[r²SCAN+rVV10] BeBa2Sb2 in Ibam: volume = 33.7 Å³ per atom